| Crystal | Symmetry | Case | Functional | Average volume per atom [Å3/atom] |
|---|---|---|---|---|
| Ba3 O9 V2 Zn1 | P-3m1, No. 164 | - | PBE+U | 13.0 |
| Cl4 Cs1 In1 | R-3m, No. 166 | - | PBEsol | 29.5 |
| GaAlN2 | P3m1 | P3m1 order with 17% unlike pairs | PBE | 11.2 |
| Hf1 Pt1 S4 | P2/m, No. 10 | -1.5% strain applied along the [100] axis | PBE+D3(BJ) | 19.5 |
| Cd2 Mg1 O6 Zn3 | P3m1, No. 156 | biaxially strained by +1% in the (0001) plane | MACE-MPA-0 (machine-learned potential) | 14.0 |
| Al3 Zn5 | F222, No. 22 | - | LDA | 14.5 |
| In3 N8 V3 | P-6, No. 174 | - | PET-OMat-S (machine-learned potential) | 15.2 |
| C1 N1 Ta1 W1 | Pm, No. 6 | biaxially strained by +1.5% in the (001) plane | r2SCAN | 10.9 |